Simulation summary

PBEsol + Boltzmann transport with a constant mean free path run on Zr3Cu4Si2 in P-62m, r2SCAN structure (remark: the same calculation in r2SCAN missed its lab check; a component's sign depends on the scattering that is assumed) finished: initial slope dρ_H/dB of the ordinary Hall resistivity for B ∥ a at 295 K (negative if electron-like) = -10.6 ×10⁻¹⁰ m³/C, ordinary part of the weak-field Hall coefficient at 295 K for H//c (RH < 0 if electron-like) = -1.83 ×10⁻¹⁰ m³/C, ordinary Hall effect (OHE) coefficient averaged over orientations at 295 K (weak field, negative for electrons) = -7.69 ×10⁻¹⁰ m³/C
PBEsol + Boltzmann transport with a constant relaxation time run on cubic Sc₄Ru₇Ge₆ in Im3̄m, No. 229, r2SCAN-optimized geometry (remark: the same calculation in r2SCAN missed its lab check on Hall coefficients for a constant mean free path; the mean Hall coefficient's sign depends on the scattering that is assumed) finished: ordinary low-field Hall coefficient RH at 295 K (negative for electrons) = -4.22 ×10⁻¹⁰ m³/C
PBEsol + Boltzmann transport with a constant relaxation time run on Heusler Ni₂VGa, r2SCAN-optimized geometry (remark: the same calculation in r2SCAN missed its lab check on Hall coefficients for a constant mean free path; the lattice has imaginary phonons at 295 K in one or more functionals) finished: ordinary low-field Hall coefficient RH at 295 K (negative for electrons) = 0.947 ×10⁻¹⁰ m³/C
LAK + Boltzmann transport with a constant mean free path run on tetragonal palladium(II) selenide in P4₂/m, No. 84, r2SCAN-optimized geometry (remark: the same calculation in r2SCAN missed its lab check; its Fermi surface is small, so slight doping could change this greatly; it has a gap, or nearly one, in some functional, so may be no metal) finished: initial slope dρ_H/dB of the ordinary Hall resistivity for B ∥ a at 295 K (negative if electron-like) = -486 ×10⁻¹⁰ m³/C, ordinary part of the weak-field Hall coefficient at 295 K for H//c (RH < 0 if electron-like) = -652 ×10⁻¹⁰ m³/C, ordinary Hall effect (OHE) coefficient averaged over orientations at 295 K (weak field, negative for electrons) = -541 ×10⁻¹⁰ m³/C
r2SCAN + Boltzmann transport with electron-phonon scattering run on Sr2N in R-3m (remark: this method missed its lab check on Hall coefficients for a constant mean free path; without dispersion, so weakly bound layers or chains may lie too far apart; so anisotropic that a polycrystal's value can lie far from the mean) finished: initial slope dρ_H/dB of the ordinary Hall resistivity for B ∥ a at 295 K (negative if electron-like) = -8.27 ×10⁻¹⁰ m³/C, ordinary part of the weak-field Hall coefficient at 295 K for H//c (RH < 0 if electron-like) = -5.74 ×10⁻¹⁰ m³/C, ordinary Hall effect (OHE) coefficient averaged over orientations at 295 K (weak field, negative for electrons) = -7.42 ×10⁻¹⁰ m³/C, 295 K Hall mobility calculated from directional means (phonon scattering only) = 90 cm2/V·s
r2SCAN + Boltzmann transport with electron-phonon scattering run on trigonal barium disilicide (remark: this method missed its lab check on Hall coefficients for a constant mean free path) finished: initial slope dρ_H/dB of the ordinary Hall resistivity for B ∥ a at 295 K (negative if electron-like) = -4.79 ×10⁻¹⁰ m³/C, ordinary part of the weak-field Hall coefficient at 295 K for H//c (RH < 0 if electron-like) = -6.50 ×10⁻¹⁰ m³/C, ordinary Hall effect (OHE) coefficient averaged over orientations at 295 K (weak field, negative for electrons) = -5.36 ×10⁻¹⁰ m³/C, 295 K Hall mobility calculated from directional means (phonon scattering only) = 17 cm2/V·s
r2SCAN with spin–orbit coupling + Boltzmann transport with a constant mean free path run on δ-yttrium dihydride, r2SCAN-optimized geometry (remark: the same calculation in r2SCAN missed its lab check) finished: ordinary low-field Hall coefficient RH at 295 K (negative for electrons) = 0.129 ×10⁻¹⁰ m³/C
RPBE + Boltzmann transport with electron-phonon scattering run on L12 LuPt₃ (remark: the same calculation in r2SCAN missed its lab check on Hall coefficients for a constant mean free path) finished: ordinary low-field Hall coefficient RH at 295 K (negative for electrons) = 2.75 ×10⁻¹⁰ m³/C, phonon-limited μH(295 K) = 16 cm2/V·s
PBEsol + Boltzmann transport with a constant relaxation time run on orthorhombic TiIrSi in Pnma, No. 62, geometry optimized at the r²SCAN level, axis convention b < a < c (remark: the same calculation in r2SCAN missed its lab check on Hall coefficients for a constant mean free path; a component's sign depends on the scattering that is assumed) finished: initial slope dρ_H/dB of the ordinary Hall resistivity for B ∥ a at 295 K (negative if electron-like) = -1.12 ×10⁻¹⁰ m³/C, low-field Hall coefficient R0 for H ∥ b at T = 295 K = -0.573 ×10⁻¹⁰ m³/C, ordinary part of the weak-field Hall coefficient at 295 K for H//c (RH < 0 if electron-like) = -0.915 ×10⁻¹⁰ m³/C, ordinary Hall effect (OHE) coefficient averaged over orientations at 295 K (weak field, negative for electrons) = -0.870 ×10⁻¹⁰ m³/C
LAK + Boltzmann transport with a constant mean free path run on orthorhombic hafnium diantimonide in Pnnm, No. 58, after r2SCAN structural relaxation, unit cell with c < a < b (remark: the same calculation in r2SCAN missed its lab check; the mean Hall coefficient's sign depends on the scattering that is assumed; so anisotropic that a polycrystal's value can lie far from the mean) finished: initial slope dρ_H/dB of the ordinary Hall resistivity for B ∥ a at 295 K (negative if electron-like) = 38.0 ×10⁻¹⁰ m³/C, low-field Hall coefficient R0 for H ∥ b at T = 295 K = 32.2 ×10⁻¹⁰ m³/C, ordinary part of the weak-field Hall coefficient at 295 K for H//c (RH < 0 if electron-like) = -15.9 ×10⁻¹⁰ m³/C, ordinary Hall effect (OHE) coefficient averaged over orientations at 295 K (weak field, negative for electrons) = 18.1 ×10⁻¹⁰ m³/C
PBEsol + Boltzmann transport with a constant relaxation time run on CrB-type zirconium monosilicide, after r2SCAN structural relaxation, unit cell with c < a < b (remark: the same calculation in r2SCAN missed its lab check on Hall coefficients for a constant mean free path; a component's sign depends on the scattering that is assumed) finished: initial slope dρ_H/dB of the ordinary Hall resistivity for B ∥ a at 295 K (negative if electron-like) = -10.7 ×10⁻¹⁰ m³/C, low-field Hall coefficient R0 for H ∥ b at T = 295 K = -2.75 ×10⁻¹⁰ m³/C, ordinary part of the weak-field Hall coefficient at 295 K for H//c (RH < 0 if electron-like) = -20.2 ×10⁻¹⁰ m³/C, ordinary Hall effect (OHE) coefficient averaged over orientations at 295 K (weak field, negative for electrons) = -11.2 ×10⁻¹⁰ m³/C
LAK + Boltzmann transport with a constant relaxation time run on monoclinic Mo₂SbS₂ in P2₁/m, No. 11, geometry optimized at the r²SCAN level, axis convention b < a < c (remark: the same calculation in r2SCAN missed its lab check on Hall coefficients for a constant mean free path; so anisotropic that a polycrystal's value can lie far from the mean) finished: ordinary Hall effect (OHE) coefficient averaged over orientations at 295 K (weak field, negative for electrons) = 2.18 ×10⁻¹⁰ m³/C
PBEsol + Boltzmann transport with a constant mean free path run on orthorhombic K₂SnBi in Pbcm, No. 57, after r2SCAN structural relaxation, unit cell with c < a < b (remark: the same calculation in r2SCAN missed its lab check; without dispersion, so weakly bound layers or chains may lie too far apart; a component's sign depends on the scattering that is assumed; so anisotropic that a polycrystal's value can lie far from the mean) finished: initial slope dρ_H/dB of the ordinary Hall resistivity for B ∥ a at 295 K (negative if electron-like) = -45.7 ×10⁻¹⁰ m³/C, low-field Hall coefficient R0 for H ∥ b at T = 295 K = -26.2 ×10⁻¹⁰ m³/C, ordinary part of the weak-field Hall coefficient at 295 K for H//c (RH < 0 if electron-like) = -216 ×10⁻¹⁰ m³/C, ordinary Hall effect (OHE) coefficient averaged over orientations at 295 K (weak field, negative for electrons) = -96.0 ×10⁻¹⁰ m³/C
PBEsol + Boltzmann transport with a constant mean free path run on L12 LaTl3 in Pm-3m, r2SCAN structure (remark: the same calculation in r2SCAN missed its lab check; the mean Hall coefficient's sign depends on the scattering that is assumed) finished: ordinary low-field Hall coefficient RH at 295 K (negative for electrons) = 1.06 ×10⁻¹⁰ m³/C
r2SCAN with spin–orbit coupling + Boltzmann transport with a constant mean free path run on B1 scandium arsenide, r2SCAN-optimized geometry (remark: the same calculation in r2SCAN missed its lab check; the mean Hall coefficient's sign depends on the scattering that is assumed) finished: ordinary low-field Hall coefficient RH at 295 K (negative for electrons) = -6.77 ×10⁻¹⁰ m³/C
PBEsol + Boltzmann transport with a constant relaxation time run on gold, r2SCAN-optimized geometry (remark: the same calculation in r2SCAN missed its lab check on Hall coefficients for a constant mean free path) finished: ordinary low-field Hall coefficient RH at 295 K (negative for electrons) = -0.801 ×10⁻¹⁰ m³/C